Calculated properties

amorphous Zr64Y36 oxynitride with 50% N by r²SCAN with HSE06's shift (remark: a learned potential made the glass) -> calculated E$_{g}$ (Tauc) 3.12 eV, refractive index n at λ = 633 nm 2.480
a-Si$_{0.62}$Al$_{0.38}$O$_{1.272}$N$_{0.359}$ by r²SCAN with HSE06's shift (remark: a learned potential made the glass) -> calculated E$_{g}$ (Tauc) 5.78 eV, refractive index n at λ = 633 nm 1.668